## an isolated pair of neutral Na and Os atoms, lowest electronic state found, relative to the separate atoms
scalar-relativistic Hartree-Fock results
remark: not checked against measurements; lacks spin-orbit coupling, which matters here
interatomic potential energy U(r) at r = 0.9 Å: 154.0 eV
interatomic potential energy U(r) at r = 1 Å: 100.5 eV
interatomic potential energy U(r) at r = 1.1 Å: 66.22 eV
interatomic potential energy U(r) at r = 1.2 Å: 43.81 eV
interatomic potential energy U(r) at r = 1.3 Å: 29.09 eV
interatomic potential energy U(r) at r = 1.4 Å: 19.79 eV